DFT results

Au3Cu5Sn8 (P2/m), Ga substituting for Sn (site 3 of 4), 6.25% Ga by r²SCAN -> density of states within about 0.4 eV of the Fermi energy 0.324 states/eV per atom
(1 0 0) ordered SnS0.5Se0.5 surface (Pmn2_1, orthorhombic), 6.2 Å film by HSE06@PBE -> calculated E_g (direct) 1.245 eV
MoSiC2 (P6_3mc, hexagonal) by PET-OMAD-S (machine-learned potential) (remark: without LO-TO splitting) -> highest-frequency Γ mode without LO–TO splitting 782 cm-1
CaCd3, slab model of the (111) surface, about 13 Å thick, with Bi for the outermost Ca by WC (remark: doubtful) -> density of states within about 0.2 eV of the Fermi energy 0.540 states/eV per atom
2H-CuInO2 (P63/mmc), (11-20) surface, 4.9 Å film by LDA -> EA 4.58 eV
ZnAl2S4 (Fd-3m) by GGA-PBE -> heat of formation -1.03 eV per atom
Ba2GeSe2Te2 (P2_1/m, monoclinic) by r²SCAN -> average Te nearest-neighbor distance 2.580 Å
MgSb2O6 (P4_2/mnm, tetragonal), neutral Mg-site vacancy (V_Mg), 36-atom cell, from the pure elements by PET-OMat-S (machine-learned potential) -> defect formation energy 9.67 eV
B2 AlPd by GGA-PBE -> density of states within about 0.4 eV of the Fermi energy 0.304 states/eV per atom
CaPbZrHfO6 (R3m, rhombohedral) by r²SCAN -> harmonic mean of the directional hole effective masses 1.616 m0
(1 0 0) Sr2MgB2O6 surface (C2/m, monoclinic), 4.0 Å film by HSE06@PBE -> ionization energy 5.39 eV
(0001) beta-Si3N4 surface, 7.3 Å film by PBEsol+D3(BJ) (remark: doubtful: it includes the strain energy of another functional's geometry) -> E_surf 3.25 J/m²; vs experiment: Si3N4 (phase not stated): mean surface energy 1.8 J/m² (clean powder)
(10-10) 2H-SiC surface, 13.3 Å film, hydrogen-capped by HSE -> calculated E_g (direct) 3.967 eV; vs experiment: bulk SiC (cubic, F-43m): smallest direct gap 6.0 eV (300 K)
CdI2-type MnI2, ultrathin sheet, 3 layers by r²SCAN (remark: not the ground state) -> magnetic moment 1.67 μ_B/atom
Co3Fe3P4 (Pmm2, orthorhombic) by r²SCAN -> density of states within about 0.4 eV of the Fermi energy 0.559 states/eV per atom, spin polarization ratio near the Fermi energy -57.29 %, maximum spin magnetic moment on a single atom 2.022 μB
ordered Al0.5Ga0.5Cl3, ultrathin sheet by GGA-PBEsol -> lattice parameter along the a axis 5.983 Å, thickness between the outermost atoms 2.696 Å
As2Se3 (C2/m, monoclinic), ultrathin sheet, 1 layer by revPBE+D3(BJ) -> average electron effective mass 0.12 m0
(1 0 0) B31 NiSi surface, 5.1 Å film by LDA -> Fermi-level density of states 0.774 states/eV per atom
cassiterite (SnO2), (1 0 0)-oriented surface, 9.5 Å film by GGA-PBEsol -> EA 6.44 eV; vs experiment: SnO2 (P42/mnm): electron affinity 4.3 eV
ordered WS1.5Se0.5 (P3m1, trigonal), neutral Se-site vacancy (V_Se), 24-atom cell, from the pure elements by PET-OMAD-S+D3(BJ) (machine-learned potential) -> defect formation energy 3.07 eV
skutterudite CoSb3, neutral Sb-site vacancy (V_Sb), 32-atom cell, Sb-rich by SCAN (remark: doubtful: it includes the strain energy of another functional's geometry) -> defect formation energy 2.91 eV
SnMgO2 (P21/m), neutral Sn interstitial, 32-atom cell by GGA-PBEsol -> maximum change in position of a host atom 1.754 Å
RuNi6Al7 (P4/mmm) by MACE-MPA-0 (machine-learned potential) -> bulk modulus 172 GPa
Na2CdPb (F-43m, cubic) by r²SCAN -> density of states within about 0.4 eV of the Fermi energy 0.142 states/eV per atom